Calculated properties

formula & space group & method & result \\
\hline
In$_{2}$Sn$_{2}$O$_{5}$ & P2$_{1}$/c, No. 14 & r2SCAN+rVV10 & crystallographic density D$_{x}$ 6.21 g/cc; energy above the convex hull of competing phases 49 meV atom⁻¹; cohesive energy (E$_{coh}$) 4.60 eV per atom \\
Li2Zn6FeGaO8(CO3)2 & Pc & r2SCAN+U & crystallographic density D$_{x}$ 4.50 g/cc; energy above the convex hull of competing phases 48 meV atom⁻¹ \\